rhombohedral Ge3Bi2S6 (space group R3m)
functional: rVV10
elastic stiffness coefficient c33: 41.36 GPa
elastic stiffness coefficient c44: 20.08 GPa
Hill-averaged Poisson ratio: 0.296

trigonal HfZr5C3N3 (space group P3m1), keeping the HfNb5C3N3 lattice
functional: LDA
D(E) averaged from about 0.4 eV below to about 0.4 eV above EF: 0.244 states/eV per atom

Sn2STeSe2 (space group Cm)
functional: LDA
softest optical mode frequency at q = 0 (negative if unstable): 43.54 cm⁻¹

monoclinic Au2AgCoIn2 (space group C2)
functional: PBEsol
remark: not the ground state
net spin moment: 0.13 μB per atom

InGa2BAs3P (space group Cm)
functional: PBEsol
volume: 20.8 Å³/atom

Ba4Sb3AsO14 (space group C2/m)
functional: r2SCAN+D3(BJ)
remark: doubtful: it includes the strain energy of another functional's geometry
E_form: -2.22 eV/atom

tetragonal TaTi3Ge2 (space group I4mm)
functional: HSE06
D(E) averaged from about 0.2 eV below to about 0.2 eV above EF: 0.546 states/eV per atom

monoclinic WAs2 (space group C2/m), +3% axial strain along [010] at fixed cross-section
functional: WC
D(E) averaged from about 0.2 eV below to about 0.2 eV above EF: 0.435 states/eV per atom

hexagonal Ti2NbC2Si (space group P6_3mc)
functional: PBEsol
softest optical mode frequency at q = 0 (negative if unstable): 85.87 cm⁻¹
phonon-limited in-plane resistivity ρab at 300 K: 14.15 micro-ohm cm
phonon-limited resistivity along the c axis at 300 K: 29.06 micro-ohm cm
electron-phonon coupling strength λ: 0.268
electron mean free path λ (300 K): 11.06 nm

orthorhombic RuNiCu2Al4 (space group Pmmm)
functional: r²SCAN
mass density: 6.454 g/cm^3
average distance from each atom to its closest neighbor: 2.528 Å
lattice parameter along the a axis: 3.018 Å
cell length b: 5.788 Å
c lattice constant: 5.814 Å
average distance from the Ru site to its 14 nearest neighbors: 2.712 Å

tetragonal Ag5BrI4 (space group I4/mmm), +2% biaxial strain parallel to (110), zero out-of-plane strain
functional: HLE17
calculated direct gap Eg,dir: 3.202 eV

orthorhombic V2NiPt2Pd (space group Pmm2)
functional: SevenNet-0 (machine-learned potential)
remark: doubtful: it relaxed to a cell whose proportions differ from the given one's by over 8%
E_form: -0.42 eV/atom

cubic RuPtGaAl (space group F-43m)
functional: N12
volume: 13.7 Å³/atom

LaTi2PdAu (space group I4mm), on the lattice of LaTi2PdRh
functional: PBEsol
remark: without LO-TO splitting
highest phonon wavenumber at q = 0 (without LO–TO splitting): 274 cm⁻¹

stannite Cu2HgSnSe4 (space group I-42m), +1% uniaxial strain along [110]
functional: PBEsol
strain energy: 0.459 meV atom⁻¹
longitudinal stress in uniaxial tension (+) or compression (−): 0.604 GPa

monoclinic LaGaSe2 (space group P2_1)
functional: HSE06
softest optical mode frequency at q = 0 (negative if unstable): 49.91 cm⁻¹